Calculated properties

MgCdCu2O4 (Pm) | PBE (remark: doubtful: the cell isn't fully relaxed) | density of states within about 0.2 eV of the Fermi level: 0.898 states/eV per atom | largest spin moment on one atom: 0.015 μB
Hg-1223 (Cu₃Ca₂Ba₂HgO₈), +1.6% axial strain in the [100] direction | PBEsol (remark: doubtful) | density of states within about 0.4 eV of the Fermi level: 0.152 states/eV per atom
α-quartz SiO₂, (0001) in-plane biaxial strain of -1.5% | PBE | lowest optical phonon at the zone centre (negative if imaginary): 122.3 cm⁻¹
Ga₂SeS (P3m1) | PBE+D3(BJ) | lattice constant a: 3.687 Å | lattice constant c: 15.61 Å | density: 4.527 g/cm³ | mean distance to the nearest neighbour: 2.411 Å
cubic ZrN, (001) in-plane biaxial strain of +1.2% | PBEsol | density of states within about 0.2 eV of the Fermi level: 0.334 states/eV per atom | mean Fermi velocity: 10.08 10⁵ m/s | energy relative to the unstrained cell: 6.494 meV/atom | mean in-plane stress, positive in tension: 7.334 GPa
In₅CuSe₈ (P-42m), (001) in-plane biaxial strain of -1% | PBEsol | strain normal to the (001) plane: 1.054 %
SnSi₅Ge₆ (P-4m2) | PBEsol | volume: 22.6 Å³/atom
ZrGeSi₂O₈ (C2/m), (001) in-plane biaxial strain of +0.8% | r2SCAN | hole mass (harmonic mean over directions): 1.522 m_e | energy relative to the unstrained cell: 1.453 meV/atom | mean in-plane stress, positive in tension: 3.457 GPa
B2 RuTi (Pm-3m) | PET-OMat-S (machine-learned potential) | shear modulus (Hill average): 108.5 GPa | Young's modulus (Hill average): 276.9 GPa | elastic constant C11: 400.7 GPa | elastic constant C12: 109.2 GPa | elastic constant C44: 88.89 GPa | Poisson's ratio (Hill average): 0.276
Fe₂NF (R-3m) | LAK | net moment: 1.71 μB/atom
MoSSe, 2D sheet, in-plane strain: +1%, biaxial | HSE06 (remark: doubtful) | electron affinity: 4.55 eV
SnMg₂SiN₄ (C2), (001) in-plane biaxial strain of +2.4% | PBE | hole mass (harmonic mean over directions): 4.560 m_e | energy relative to the unstrained cell: 11.29 meV/atom | mean in-plane stress, positive in tension: 6.006 GPa
Pb3Sn2Se2Te3 (I4mm) | PBE (remark: without LO-TO splitting) | top optical phonon: 139 cm-1
AlB3N4 (R3m), at 4.5 GPa | LAK | calculated smallest direct gap: 4.968 eV
AlGaAs₂ (P3m1) | SevenNet-l3i5+D3(BJ) (machine-learned potential) | bulk modulus: 67 GPa
Ga₂In₆Te₃Se₅ (Pm), (001) in-plane biaxial strain of -2% | PBE+D3(BJ) | calculated smallest direct gap: 0.284 eV
Sr2TiSnO6 (Fm-3m) | PBE | volume: 13.1 Å³/atom
AlGa₂ScO₆ (R3) | PBEsol (remark: doubtful) | hole mass (harmonic mean over directions): 1.832 m_e
TiSi₂C₃ (P6₃mc) | HSE06 | calculated band gap: 1.91 eV
MgHgSeTe (R3m), sheared by +4.5% between the [11-20] and [0001] axes | PBEsol | lowest optical phonon at the zone centre (negative if imaginary): 28.89 cm⁻¹
PdPtSi₄ (R-3m), sheared by +3% between the [1-100] and [0001] axes | PBE (remark: doubtful) | energy relative to the unstrained cell: -0.739 meV/atom
MoWTiTa (Pmmn), +3% axial strain in the [100] direction | PBEsol | density of states within about 0.2 eV of the Fermi level: 0.977 states/eV per atom | energy relative to the unstrained cell: 9.203 meV/atom | uniaxial stress, positive in tension: 6.342 GPa
Cd₃MgS₂Te₂ (P3m1) | PET-OMAD-S (machine-learned potential) | energy of formation: -0.65 eV/atom
Rb2FCl (Pma2), -1.5% uniaxial strain along [100] | PBE | longest distance from Cl to its first shell of neighbours: 3.333 Å | mean transverse strain: 0.367 %
GaSc₅Y₂N₈ (C222) | SCAN | mean electron mass: 0.28 m_e
rock-salt TiN (Fm-3m) | r2SCAN | density of states within about 0.2 eV of the Fermi level: 0.411 states/eV per atom | mean Fermi velocity: 7.248 10⁵ m/s | shear modulus (Hill average): 201.8 GPa | Young's modulus (Hill average): 494.6 GPa | elastic constant C11: 621.5 GPa | elastic constant C12: 139.6 GPa; vs lab value: shear modulus = 173 GPa (Brillouin scattering), Young's modulus = 350 GPa, C11 = 631 GPa (cubic), C12 = 165 GPa (cubic)
Pb₂Co₃ (R-3m) | PBEsol | lattice constant a: 5.377 Å | lattice constant c: 19.32 Å | density: 12.18 g/cm³ | mean distance to the nearest neighbour: 2.540 Å
MnZn4 (Im-3m), +2% uniaxial strain along [001] | PW91 (remark: not the ground state; doubtful) | density of states within about 0.4 eV of the Fermi level: 0.750 states/eV per atom
CoNi₃SiV₃ (Pm) | MACE-MPA-0 (machine-learned potential) | shear modulus (Hill average): 46.99 GPa | Young's modulus (Hill average): 130.1 GPa | Poisson's ratio (Hill average): 0.384 | longitudinal speed of sound in a polycrystal: 5.799 km/s | transverse speed of sound in a polycrystal: 2.514 km/s | elastic Debye temperature: 373.3 K
Ga₄Li₁₂SO₁₁ (Amm2) | PBEsol | lowest optical phonon at the zone centre (negative if imaginary): -93.02 cm⁻¹
Nb₂TiN₃ (C2/m), (001) in-plane biaxial strain of +1% | PBEsol | density of states within about 0.4 eV of the Fermi level: 0.447 states/eV per atom | energy relative to the unstrained cell: 3.602 meV/atom | mean in-plane stress, positive in tension: 5.597 GPa
NiPd (Pm-3m) | LDA | net moment: 0.35 μB/atom